1. RhCo (space group R-3m), +3.6% biaxial strain in the (11-20) plane: PBE out-of-plane strain normal to (11-20) -1.884 %
2. α-Si3N4, biaxially strained by -1.5% in the (11-20) plane: PBEsol out-of-plane strain normal to (11-20) 1.061 %
3. hexagonal Laves phase Cr2Ta, biaxially strained by +2.4% in the (11-20) plane: PBE out-of-plane strain normal to (11-20) -2.331 %
4. SnGe4STe4 (space group R3m), biaxially strained by -0.75% in the (11-20) plane: rev-vdW-DF2 out-of-plane strain normal to (11-20) 0.363 %
5. CrW4 (space group R-3m), biaxially strained by -2% in the (11-20) plane: PBE out-of-plane strain normal to (11-20) 1.695 %
6. CaCu5-type Co5La, biaxially strained by -1.2% in the (11-20) plane: PBEsol out-of-plane strain normal to (11-20) 1.698 %
7. T2-Al2MgC2, biaxially strained by -2.4% in the (11-20) plane: PBEsol out-of-plane strain normal to (11-20) 1.074 %
8. W2AlN (space group P63/mmc), -3% biaxial strain in the (11-20) plane: PBE out-of-plane strain normal to (11-20) 3.601 %
9. ordered CdS0.5Se0.5 (space group P3m1), biaxially strained by +1.5% in the (11-20) plane: PBEsol out-of-plane strain normal to (11-20) -1.624 %
10. ordered Si0.5Ge0.5 (space group R3m), biaxially strained by +1% in the (11-20) plane: PBEsol out-of-plane strain normal to (11-20) -0.456 %
11. ordered Sn0.2Si0.3Ge0.5 (space group R3m), biaxially strained by -0.75% in the (11-20) plane: PBE out-of-plane strain normal to (11-20) 0.405 %
12. PdNiSi (space group P-62m), +2% biaxial strain in the (11-20) plane: PBE out-of-plane strain normal to (11-20) -2.333 %
13. MnTe (space group P63/mmc), biaxially strained by +1.5% in the (11-20) plane: PBEsol out-of-plane strain normal to (11-20) -0.926 %
14. Co5Pd (space group P-6m2), biaxially strained by +2.4% in the (11-20) plane: PBE out-of-plane strain normal to (11-20) -1.705 %
15. GaN, biaxially strained by +2.4% in the (11-20) plane: PBEsol out-of-plane strain normal to (11-20) -1.355 %
16. Al3Ga2YN6 (space group P3m1), biaxially strained by +1% in the (11-20) plane: PBE out-of-plane strain normal to (11-20) -0.604 %